Computed values

[TASK] O vacancy near the interface between monoclinic HfO₂(001) and amorphous SiO₂, HfO₂ on top, 0.8 Å inside the m-HfO₂ layer, measured from interface 2 (remark: one site in one model; the defect moves or rebonds away from this site; the same calculation in HSE06 missed its lab check): height of the +2/0 charge-state transition level above the valence band maximum of monoclinic HfO₂ = 4.10 eV